r²SCAN + spin-orbit coupling run on K₂CuNbSe₄ (space group Fddd, #70) finished: Seebeck tensor component S_aa at 900 K without doping = 251 uV/K, b-axis Seebeck coefficient α_b (undoped, T = 900 K) = -394 uV/K, c-axis Seebeck coefficient α_c (undoped, T = 900 K) = -806 uV/K